1. [MoO2(C2H2O3)(OH)(H2O)]− in water, distorted octahedral, singlet, ligand bound by 1 alcohol O and 1 carboxyl O; ligand, in any protonation state: glycolate: B3LYP-D4/C-PCM with no outer waters bond length from Mo to the ligand's alcohol O 1.936 Å, molybdenum–carboxyl oxygen bond length 2.190 Å, shortest bond length from Mo to oxo 1.714 Å, longest bond length from Mo to oxo 1.719 Å, r(Mo-OH) 1.933 Å, Mo–OH₂ distance 2.550 Å
2. β-Si3N4(0001) surface with 6.0 NH2 and 6.0 NH groups per nm², etch step (*N)2(*NH)SiF + CHF3(g) → (*N)2SiF2 + *NH(CHF2) (CHF3 breaking the Si-N back bond (to *NH)), lateral cell area of 1.50 nm²: RPBE//r2SCAN+rVV10 (remark: not checked against measurements) adsorption energy before reaction (negative if bound) 0.15 eV, reaction energy from the separated reactants to the product 4.03 eV
3. amorphous indium zinc oxide with an atomic In:Zn ratio of 2:1, In atom (bonded to 6 O; 3.47 Å from the defect) at interstitial H (charge -1; as H on metal; nearest metals Zn at 1.6 Å, Zn at 1.7 Å, In at 3.0 Å, Zn at 3.3 Å and In at 3.4 Å): HSE06 on r2SCAN geometries (remark: such values missed their lab check, which had only other elements; a learned potential made the glass; usually not the lowest form at this charge) C_Q(¹¹⁵In) -226 MHz
4. gas-phase reaction [MoI4]2 → 2 MoI4: a collision-limit estimate on ωB97M(2)//PBE0-D3(BJ) (remark: not checked against measurements; a ground state's spin is unsure) common logarithm of an upper bound on the high-pressure-limit rate constant in s⁻¹ at 200 °C 11.5, common logarithm of an upper bound on the high-pressure-limit rate constant in s⁻¹ at 300 °C 12.7
5. the gas-phase dissociative ionization e⁻ + Rh(CO)(PF3) → Rh(CO)⁺ + PF3 + 2 e⁻: B2GP-PLYP-D3(BJ)//ωB97X-D3(BJ) (remark: not checked against measurements) minimum energy thermochemically required for the reaction at 0 K 9.61 eV
6. near-interfacial Si_i defect in a SiO2/Si3N4 stack, 6.6 Å into the amorphous Si3N4 from interface 2, bonded to 4 N at charge +4, bonded to 1 H + 2 N + 1 Si at charge -2, Fermi level at the VBM of amorphous Si3N4, against Si: HSE06 (remark: one site in one model; includes a wider rearrangement of the stack; the defect moves or rebonds away from this site; not converged with the cell's size; not checked against measurements) defect formation energy E_f for q = +4 -5.41 eV, defect formation energy E_f for q = -2 6.81 eV
7. interstitial H2 molecule in amorphous In-Ga-Zn oxide (In:Ga:Zn = 2:2:1), averaged over sites bordering voids: HISS + transition-state theory with r2SCAN prefactors (remark: a learned potential made the glass; not checked against measurements) log10 of the lowest-barrier reaction rate (per second) from H2 to metal-bound H and hydroxyl at 100 °C in charge state 0 2.3, log10 of the lowest-barrier reaction rate (per second) from H2 to metal-bound H and hydroxyl at 250 °C in charge state 0 5.1, log10 of the lowest-barrier reaction rate (per second) from H2 to metal-bound H and hydroxyl at 400 °C in charge state 0 6.6
8. gas-phase reaction PMe2(OtBu) → PMe2 + OtBu: CCSD(T)//PBE0-D3(BJ) (remark: not checked against measurements) bond dissociation enthalpy (BDE) at 298 K 361.1 kJ mol⁻¹
9. Mg on Ta's site in amorphous Cu50Ta50, mean over sites: RPBE on r2SCAN geometries (remark: not checked against measurements; a learned potential made the glass; only 1 site gave a value; sites were chosen for an easy hop of the host's atom) binding energy of the solute–V_Ta pair at neighbouring sites (positive = bound) 0.73 eV, migration barrier into a neighboring Ta vacancy 0.10 eV
10. electron-induced heterolysis MoO2Cl(OH) → MoO2Cl⁺ + OH⁻ in the gas phase: CCSD(T)//ωB97X-D3(BJ) (remark: not checked against measurements; some of this molecule's thresholds have a large triples correction) minimum energy thermochemically required for the reaction at 0 K 12.10 eV
11. bare tetragonal SrTiO3(001), SrO-ended: HSE06//r2SCAN+rVV10 (remark: the real surface's reconstruction is left out; a thin slab's edges, which may be those of its other face) valence band maximum relative to vacuum -4.76 eV, conduction band minimum relative to the vacuum level -1.23 eV
12. dissociative (e,2e) reaction of gas-phase CF3OCH3 leading to neutral CH3OCF2 and the F⁺ ion, parent molecule: methyl trifluoromethyl ether: ωB97M-V//ωB97X-D3(BJ) minimum energy thermochemically required for the reaction at 0 K 22.94 eV